DFT results

Sn2FeLa (Cmcm, orthorhombic) by r2SCAN → density of states within about 0.2 eV of the Fermi level 0.526 states/eV per atom, spin polarisation near the Fermi level -41.17 %, largest spin moment on one atom 2.632 μB
Ti2Co3Ag2 (R3m) by r2SCAN → density of states within about 0.2 eV of the Fermi level 0.677 states/eV per atom, spin polarisation near the Fermi level -8.14 %, largest spin moment on one atom 2.083 μB
NbMoF6 (Fm-3m) by WC → density of states within about 0.2 eV of the Fermi level 0.578 states/eV per atom, spin polarisation near the Fermi level -100 %, largest spin moment on one atom 2.072 μB
Ru3Mo2 (P3m1, trigonal) by r2SCAN → density of states within about 0.2 eV of the Fermi level 0.884 states/eV per atom
Fe4PtMn (Cmmm, orthorhombic) by r2SCAN → density of states within about 0.2 eV of the Fermi level 0.511 states/eV per atom, spin polarisation near the Fermi level -45.09 %, largest spin moment on one atom 3.714 μB
V3NiN (Pm-3m), on the lattice of V3PtN by PBEsol → density of states within about 0.2 eV of the Fermi level 1.022 states/eV per atom, shear modulus (Hill average) 93.40 GPa, Young's modulus (Hill average) 243.2 GPa, elastic constant C11 373.5 GPa, elastic constant C12 120.0 GPa, elastic constant C44 76.01 GPa
Si2C3 (Imm2, orthorhombic), under 1 GPa pressure by rev-vdW-DF2 → density of states within about 0.2 eV of the Fermi level 0.155 states/eV per atom
MoTiN2 (Pmm2, orthorhombic) by MS-PBEl → density of states within about 0.2 eV of the Fermi level 0.060 states/eV per atom